Calculated properties

α-quartz SiO2 (P3221), B on Si's site
functional: r²SCAN
displacement of the B atom from the lattice site (charge 0): 0.62 Å

titanium-doped 4H-SiC (P6_3mc) containing 1.3×10²¹ cm⁻³ of substitutional Ti_Si (2.78% of that sublattice), periodic neutral impurity centers of 3m symmetry, pseudo-cubic site with a first shell of 4 C, pristine r2SCAN lattice vectors, non-SOC calculation
functional: LAK on r²SCAN geometries
remark: the same calculation in HSE06 missed its lab check; another form is close in energy, and other methods may prefer it; other states lie between the host-like edges
computed change in the band gap on doping (between the host-like band edges): 0.011 eV

m-ZrO2, Cl-for-O substitution, O sublattice position coordinated by 3 Zr atoms, mean separation 2.09 Å, total spin magnetization 0 μB (charge state +3), 1 μB (charge state +2), metastable state of the +2 defect
functional: HISS
remark: it has rearranged away from the named sites; the same atoms are lower as another defect; one charge is never the lowest (negative U); such values missed their lab check
vertical emission energy if radiative (electron capture at charge +3): 1.10 eV

protolytic elimination of HCl from Nb(CH3)3Cl2 + HCOOH to form Nb(HCOO)(CH3)3Cl in the gas phase
functional: transition-state theory with Eckart tunneling on r²SCAN-D4//ωB97X-D3(BJ)
remark: the same calculation in ωB97M-V missed its lab check on rates
log10 of the rate constant in cm³ molecule⁻¹ s⁻¹ (100 °C, high-pressure limit): -15.1
log10 of the rate constant in cm³ molecule⁻¹ s⁻¹ (200 °C, high-pressure limit): -15.1
log10 of the rate constant in cm³ molecule⁻¹ s⁻¹ (300 °C, high-pressure limit): -15.0
log10 of the rate constant in cm³ molecule⁻¹ s⁻¹ (400 °C, high-pressure limit): -14.9

a-In-Ga-O (cation ratio In:Ga = 1:2), O atom (neighbours Ga at 1.85 Å (which has 4 O), Ga at 1.89 Å (4 O), Ga at 1.96 Å (5 O)), pristine structure from quench run 2, 1 eV line broadening, absolute energy scale set by the measured peak of ZnO
functional: LAK with a full core hole on r²SCAN geometries
remark: not checked against measurements; a learned potential made the glass
peak cross-section of the O K-edge absorption (1st of 3 peaks): 0.91 Mb
peak cross-section of the O K-edge absorption (2nd of 3 peaks): 0.89 Mb
peak cross-section of the O K-edge absorption (3rd of 3 peaks): 0.73 Mb

wurtzite AlN (P63mc), Hf on Al's site next to Ti on Al's site, in its lowest form at each charge
functional: r²SCAN
remark: its two charges lie on unlike sites or axes; not checked against measurements
transition level above valence band (+1/0): 3.54 eV
pressure coefficient of the transition level's height above the valence band (+1/0): 11 meV/GPa
pressure coefficient of the transition level's depth below the conduction band (+1/0): 32 meV/GPa

TaN (P-62m, no. 189), silicon impurity atoms dissolved, rich limits from the elemental reference phases or the onset of spontaneous vacancy formation, neglecting secondary compound phases
functional: PBEsol on r²SCAN geometries
remark: not checked against measurements; may not be converged with the cell's size; this route is in doubt
equilibrium activation energy of diffusion as an interstitial, from its most stable site (Ta-rich): 6.95 eV
equilibrium activation energy of diffusion as an interstitial, from its most stable site (N-rich): 9.64 eV

β-Si3N4, Bi-for-Si substitution, net charge 0, electron spin 1/2, roughly Cs local symmetry
functional: PBEsol on HSE06 geometries
remark: this charge is never the stable one
net spin on all the Bi atoms: 0.21 electrons
net spin on all the N atoms: 0.73 electrons
net spin on all the Si atoms: 0.06 electrons

gaseous Sn(allyl)2, name: bis(allyl)tin
functional: binary-encounter-Bethe (BEB) theory on Hartree-Fock orbitals with an ωB97M-V threshold
remark: this method missed its lab check
peak total electron-impact ionization cross section: 19.4 Å²

non-crystalline In–Ga–Zn oxide with [In]:[Ga]:[Zn] = 1:1:4, Zn atom (bonded to 4 O at 1.96 to 2.10 Å), quenched sample no. 5, free of defects
functional: r²SCAN with semicore states
remark: such values missed their lab check; a learned potential made the glass
quadrupole coupling C_Q of ⁶⁷Zn: 24.8 MHz

wurtzite-type ZnS with magnesium substituted on 41.7% of the cation sites, unstressed, one Zn28Mg20S48 SQS, +P to −P along the lowest unconstrained path located, 48 f.u. switched
functional: r²SCAN
remark: not checked against measurements
switching barrier: 64.8 meV per formula unit

diamond cubic Si (Fd-3m), B on Si's site next to Pt on Si's site, net spin 0 μB at charge +1 and 1 μB at charge 0
functional: DD-r²SCAN
transition level above valence band (+1/0): 0.27 eV
transition level below conduction band (+1/0): 0.88 eV

Be-substituted 3C-SiC (F-43m) at a doping level of 1.5×10²¹ atoms/cm³ (3.12% of C lattice positions), periodic array of neutral dopants, at the undoped r2SCAN lattice, lowest competing form, site symmetry 3m
functional: r²SCAN
remark: not checked against measurements
energy relative to the preferred form with site symmetry -42m: 0.09 eV
mean nearest-neighbor distance of Be: 2.037 Å
shortest nearest-neighbor distance of Be: 2.026 Å
longest nearest-neighbor distance of Be: 2.072 Å
displacement of Be from the lattice site: 0.05 Å
magnetic moment per dopant: 2 μB

ZnS (P63mc, no. 186), wurtzite phase, under uniaxial tensile stress in the [10-10] direction
functional: r²SCAN
lowest phonon frequency (over a small supercell's wavevectors without the translations, negative if imaginary, at 15% tensile strain): 1.66 THz

rutile GeO2 (P42/mnm, no. 136), Ir-for-Ge substitution, total magnetic moment 1 μB for q = 0 and 0 μB for q = -1
functional: DD-r²SCAN
remark: such values missed their lab check
relaxation energy (charge 0, from the geometry of charge -1): 0.78 eV
Huang Rhys factor (charge 0, from the geometry of charge -1): 9.6
effective phonon energy (charge 0, along the 0/-1 configuration coordinate): 76 meV
relaxation energy (charge -1, from the geometry of charge 0): 0.79 eV
Huang Rhys factor (charge -1, from the geometry of charge 0): 9.6
effective phonon energy (charge -1, along the 0/-1 configuration coordinate): 77 meV

an extra Ti atom in hydrogenated amorphous silicon nitride (SiN:H) with 20% H, charge +4, Fermi level at mid-gap, mean over cells' lowest sites
functional: DD-PBE0 on r²SCAN geometries
remark: not checked against measurements; the glass is a bond-switching model
solution energy (against a free Ti atom): 0.32 eV